BLYP gives I$_\text{Br}$ (site 2 of 2) in Cs$_{2}$TaSBr$_{5}$ in I4mm (substitution level 1/20) a theoretical max. energy gap near E$_{F}$ of 1.552 eV and a theoretical energy separation between the highest filled and lowest empty states of 1.552 eV.
GGA-PBEsol gives AuAgBiSe$_{3}$ in P2$_{1}$/m a shortest interatomic contact of 2.494 Å.
r2SCAN meta-GGA predicts that ZrSnSiGeO8 in I-4m2 has a CBM effective mass of 0.43 m₀.
HSE06 hybrid DFT predicts that LuAgSn in P63mc (remark: doubtful: it includes the strain energy of another functional's geometry) has a heat of formation of -0.59 eV/atom.
HSE06 hybrid DFT gives SrScSn in P4/nmm (remark: doubtful: it includes the strain energy of another functional's geometry) a heat of formation of -0.63 eV/atom.
GGA-PBEsol gives a neutral Ga vacancy (site 2 of 2) in BaGa4O7 in C2/c (24-atom cell) a total spin moment per cell of 3 Bohr magnetons and a maximum local spin moment of 0.668 Bohr magnetons.
SG4 predicts that Nb2VGe6 in C222 has a near-Fermi-level density of states (DOS, window half-width ≈ 0.4 eV) of 0.413 states/eV per atom.
HSE06 hybrid DFT gives As$_\text{P}$ in CaIrNiP$_{2}$ in I$\bar{4}$m2 (substitution level 1/10) a near-Fermi-level density of states (DOS, window half-width ≈ 0.4 eV) of 0.331 states/eV per atom.
mBEEF predicts that the (110) facet of In$_{4}$SnTe$_{5}$ in I4/mmm (slab thickness = 12.4 Å) has a near-Fermi-level density of states (DOS, window half-width ≈ 0.2 eV) of 0.425 states/eV per atom.
GGA-PBEsol gives Fe8Si7Ge in R3 a Voigt–Reuss–Hill shear modulus of 143.5 GPa, a Hill-averaged Young's modulus of 357.1 GPa, a Γ-point frequency of the computational cell's topmost phonon branch of 470.5 cm-1, a mixing energy relative to FeSi and FeGe in the P213 structure of 10.74 meV/atom, a Poisson's ratio (Hill) of 0.244 and a polycrystalline longitudinal elastic wave velocity v$_{l}$ of 7.867 km s⁻¹.
r2SCAN meta-GGA predicts that a neutral Si vacancy (next to 6 Cu, 2 Hf and 1 Ti) in Hf2TiCu4Si4 in C2/m (33-atom cell) has an avg. 1NN radial relaxation around the defect (+ outward, − inward) of -0.089 Å and a max. displacement of host atoms of 0.184 Å.
r2SCAN meta-GGA gives the (110) facet of SnGe$_{2}$Se$_{2}$Te in Cmc2$_{1}$ (slab thickness = 11.4 Å) an E$_{vac}$ − E$_{CBM}$ of 3.64 eV.
r2SCAN meta-GGA gives Nb substituting for Cu in L12 PdCu3 in Pm-3m (1 in 24) an a of 3.692 Å, an avg. dopant–NN distance (12 neighbors) of 2.649 Å and a ΔV$_{atom}$/V$_{atom}$ of 1.674 %.
HSE06 hybrid DFT gives Br$_\text{B}$ (3-fold site) in Ti$_{3}$B$_{4}$ in Immm (25% Br substitution) a near-Fermi-level density of states (DOS, window half-width ≈ 0.4 eV) of 0.233 states/eV per atom.
SevenNet-0 (machine-learned potential) predicts that Sr$_{2}$Mg$_{5}$Ag$_{5}$ in Pmmm has an atomic volume of 23.8 Å3/atom.
mTASK gives Sr$_{2}$SbAsO$_{6}$ in C2/m (remark: doubtful) a hole eff. mass (directional harmonic avg.) of 0.675 m₀.